DFT results

formula & symmetry & functional & result \\
\hline
trirutile CuO$_{6}$Ta$_{2}$ & - & HLE17 & maximum local spin moment 0.592 μ_B \\
GeO$_{8}$Sn$_{3}$ & P2/m, monoclinic & DFT-PBEsol & calculated density 6.698 g/cm^3; average nearest-neighbor distance 1.992 Å; a 4.674 Å; unit-cell edge length b 3.146 Å; unit-cell parameter c 9.389 Å; β (conventional cell) 90.63 degrees \\
AuCa$_{2}$In$_{4}$Li & Amm2, orthorhombic & DFT-PBEsol & ΔE$_{f}$ -0.47 eV per atom \\
Cd$_{2}$Hg$_{2}$SeTe$_{3}$ & P3m1, trigonal & SevenNet-l3i5 (machine-learned potential) & volume per atom 35.2 Å^3/atom \\
P$_{4}$Zr$_{3}$ & I-43d, cubic & SCAN & volume per atom 17.4 Å^3/atom \\
CdZn2Bi2 & P-3m1 & WC & electronic density of states near the Fermi level (within about 0.2 eV) 0.331 states/eV per atom \\
ScVNO & P4/mmm & DFT-r2SCAN & volume per atom 10.5 Å^3/atom \\
AsCaO$_{3}$ & R-3, rhombohedral & SevenNet-l3i5+D3(BJ) (machine-learned potential) & C11 248.4 GPa; C12 137.1 GPa; C13 87.13 GPa; C33 217.0 GPa; C44 -12.95 GPa \\